DFT results

zinc-blende GaAs (space group F-43m), N on As's site next to a vacancy of Ga, charge -2, spin 1/2, about C1 symmetry, nucleus: As with 3 Ga at 2.43 to 2.47 Å, 3.52 Å from the atom with the most spin
functional: DD-PBE0 on HSE06 geometries
C$_{Q}$(⁷⁵As): 38.0 MHz
integrated spin magnetization in the atom's Voronoi volume: 0.204 electrons